DFT (LDA) run on Al₂GaInB₂P₆ (P1) finished: hole mass (harmonic mean over directions) = 0.278 m_e
hybrid DFT (HSE06) run on Ru6Co8CuAg (P1) finished: density of states within about 0.4 eV of the Fermi level = 0.466 states/eV per atom, spin polarisation near the Fermi level = -16.28 %, largest spin moment on one atom = 2.188 μB
MS-PBEl run on CuHf₃ (P4/mmm), (110) surface plane, 8.8 Å thick (remark: doubtful: it includes the strain energy of another functional's geometry) finished: surface energy = 1.84 J/m2
SOGGA run on MoRbPO₅Cl (P4/nmm), (100) surface plane, 12.9 Å thick finished: ionization potential = 4.95 eV
vdW-DF3-opt2 run on IrCa₄ (I4₁/amd), (001) surface plane, 6.1 Å thick finished: computed band gap = 0.00 eV
DFT-PBEsol run on D03 GaFe₃, ruthenium substitutional on iron (next to 8 Fe), 1/24 substitution finished: lattice constant a = 5.688 Å, mean distance from the doped site to its 8 nearest neighbours = 2.501 Å, change in volume per atom = 1.113 %
HISS run on NiIr₂ (Pnma), (001) surface plane, 7.9 Å thick finished: work function = 5.06 eV
hybrid DFT (HSE06) run on SrMoGeO5 (C2/c), neutral O vacancy (site 1 of 3), 32-atom cell finished: computed widest gap near the Fermi level = 0.627 eV, computed gap between filled and empty levels = 0.627 eV, net spin moment of the cell = 10 μB, largest spin moment on one atom = 1.761 μB
hybrid DFT (HSE06) run on K2PbSnAs2 (P3m1) finished: formation energy = -0.41 eV/atom
rigid-ion Morse (force field) run on Ni2Ge3O8 (C2/m), (100) surface, 4.7 Å film finished: surface energy = 0.94 J/m2
DFT (LDA) run on Co2Se3 (R-3c), (0001) surface, 10.3 Å film finished: surface energy = 1.17 J/m2
hybrid DFT (HSE06) run on PdFeSb₄ (P2₁/c), (001) surface plane, 6.4 Å thick finished: magnetic moment = 0.39 μB/atom
DFT-PBEsol run on In₂Sc₃YN₆ (P2/m), neutral scandium vacancy (site 1 of 2), pure-element reservoirs, 24-atom supercell (remark: doubtful) finished: formation energy = 9.70 eV
rev-vdW-DF2 run on BiPd₄As₃ (Imm2), (100) surface plane, 9.7 Å thick (remark: doubtful: it includes the strain energy of another functional's geometry) finished: surface energy = 0.90 J/m2
PBEsol+DMFT run on MoO₂ (molybdenum dioxide) (Fm3̄m) finished: largest lasting moment of a d shell in the paramagnet = 1.869 μB, largest instantaneous moment of a d shell = 2.194 μB
r2SCAN+SOC run on Ga₃CdZn₂V (C2/m) (remark: doubtful: the cell and its end members may not have kept one structure) finished: energy of mixing from VZn3Ga3 and VCd3Ga3 in the R-3m structure = 16.40 meV/atom